Computed values

When CsUO₃ [Pm3̄m, cubic] is calculated with DFT-r2SCAN, the volume per atom is 16.9 Å^3/atom.